According to PET-OMat-S (machine-learned potential), Al4 Ba2 Cu1 Ir1 (Amm2) has a Hill-averaged shear modulus G<sub>H</sub> of 26.46 GPa, a VRH Young's modulus of 67.55 GPa, a Voigt-Reuss-Hill Poisson ratio ν<sub>VRH</sub> of 0.276, a polycrystalline longitudinal sound velocity of 3.946 km s⁻¹, a transverse elastic wave velocity in the polycrystal of 2.194 km s⁻¹ and a Debye temperature from elastic constants of 251.8 K.
At the DFT (PBEsol) level, Al4 Nb1 Pt2 W2 (C222) (at 4 GPa) shows a volume per atom of 15.1 A^3/atom.
According to DFT (PBEsol), Cr2 Ir1 O8 Sb1 (Cmmm) (on the lattice of IrCr2BiO8) has a net spin moment of 0.33 μB per atom.
According to DSH, hexagonal mercury(II) oxide (+1.5% biaxial strain in the (10-10) plane, other dimensions held) has a theoretical direct gap E<sub>g</sub>,dir of 3.542 eV.